First-principles data

| crystal | space group | theory | result |
|---|---|---|---|
| GaPtDy | No. 62 | r²SCAN | per-atom electron population of the occupied Ga(4p) states 2.3; centroid of the occupied Ga 4p PDOS (EF = 0) -2.96 eV |
| RhY6Te2 | No. 189 | r2SCAN+rVV10 | per-atom electron population of the occupied Te(5p) states 4.4; centroid of the occupied Te 5p PDOS (EF = 0) -4.37 eV |
| Zn5Pd6Ti | No. 10 | r²SCAN | per-atom electron population of the occupied Ti(3d) states 2.8; centroid of the occupied Ti 3d PDOS (EF = 0) -2.53 eV; per-atom electron population of the occupied Pd(4d) states 9.5; centroid of the occupied Pd 4d PDOS (EF = 0) -3.57 eV; per-atom electron population of the occupied Zn(3d) states 10; centroid of the occupied Zn 3d PDOS (EF = 0) -7.53 eV |
| ScTiAs | I4/mmm | r²SCAN | per-atom electron population of the occupied As(4p) states 4.0; centroid of the occupied As 4p PDOS (EF = 0) -3.80 eV |
| ZrBiSr2O6 | No. 14 | r²SCAN | per-atom electron population of the occupied Bi(6s) states 1.4; centroid of the occupied Bi 6s PDOS (EF = 0) -9.14 eV; per-atom electron population of the occupied Bi(6p) states 1.2; centroid of the occupied Bi 6p PDOS (EF = 0) -5.22 eV; per-atom electron population of the occupied Zr(4d) states 1.9; centroid of the occupied Zr 4d PDOS (EF = 0) -4.22 eV |
| EuRuP2O8 | No. 12 | r²SCAN | per-atom electron population of the occupied P(3p) states 1.0; centroid of the occupied P 3p PDOS (EF = 0) -7.26 eV; per-atom electron population of the occupied O(2p) states 5.0; centroid of the occupied O 2p PDOS (EF = 0) -5.09 eV |
| C8H8Cl2CuNO2 | No. 2 | r2SCAN+rVV10 | per-atom electron population of the occupied N(2p) states 3.2; occupied N 2p band center relative to the valence band maximum -7.13 eV; per-atom electron population of the occupied H(1s) states 0.6; occupied H 1s band center relative to the valence band maximum -6.80 eV; per-atom electron population of the occupied Cu(3d) states 9.6; occupied Cu 3d band center relative to the valence band maximum -1.48 eV |
| La6SeBr8 | No. 148 | r2SCAN+rVV10 | per-atom electron population of the occupied Br(4p) states 5.2; centroid of the occupied Br 4p PDOS (EF = 0) -5.50 eV |
| Sm10S19 | P42/n | r²SCAN | per-atom electron population of the occupied Sm(5d) states 1.8; per-atom electron population of the occupied S(3p) states 4.6; occupied S 3p band center relative to the valence band maximum -2.80 eV |
| ZrZnIn | Cmmm | r²SCAN | per-atom electron population of the occupied In(5p) states 2.5; centroid of the occupied In 5p PDOS (EF = 0) -2.83 eV |
| K2AgCdCl5 | Cmc21 | r2SCAN+rVV10 | per-atom electron population of the occupied K(3p) states 6.0; occupied K 3p band center relative to the valence band maximum -12.37 eV; per-atom electron population of the occupied Ag(4d) states 9.9; occupied Ag 4d band center relative to the valence band maximum -1.84 eV; per-atom electron population of the occupied Cd(4d) states 10; occupied Cd 4d band center relative to the valence band maximum -7.74 eV |
| PdNi4V5 | No. 123 | r²SCAN | per-atom electron population of the occupied V(3d) states 4.0; centroid of the occupied V 3d PDOS (EF = 0) -1.87 eV; per-atom electron population of the occupied Ni(3d) states 8.8; centroid of the occupied Ni 3d PDOS (EF = 0) -2.47 eV; per-atom electron population of the occupied Pd(4d) states 9.2; centroid of the occupied Pd 4d PDOS (EF = 0) -3.96 eV |
| Ba2LiNaCl6 | No. 14 | r2SCAN+rVV10 | per-atom electron population of the occupied Ba(5p) states 6.0; occupied Ba 5p band center relative to the valence band maximum -10.40 eV; per-atom electron population of the occupied Cl(3p) states 5.8; occupied Cl 3p band center relative to the valence band maximum -1.04 eV |
| Pu2I5 | No. 15 | r2SCAN+U | per-atom electron population of the occupied Pu(6d) states 1.7; per-atom electron population of the occupied Pu(5f) states 5.6; centroid of the occupied Pu 5f PDOS (EF = 0) -1.39 eV; per-atom electron population of the occupied I(5p) states 5.2; centroid of the occupied I 5p PDOS (EF = 0) -3.36 eV |
| In3Sc2Y3 | No. 71 | r²SCAN | per-atom electron population of the occupied Y(4d) states 2.1; centroid of the occupied Y 4d PDOS (EF = 0) -1.65 eV; per-atom electron population of the occupied Sc(3d) states 1.8; centroid of the occupied Sc 3d PDOS (EF = 0) -0.90 eV; per-atom electron population of the occupied In(5s) states 1.2; centroid of the occupied In 5s PDOS (EF = 0) -5.79 eV |
| Sn5Ru3Y2 | No. 72 | r²SCAN | per-atom electron population of the occupied Sn(5p) states 2.6; centroid of the occupied Sn 5p PDOS (EF = 0) -3.43 eV |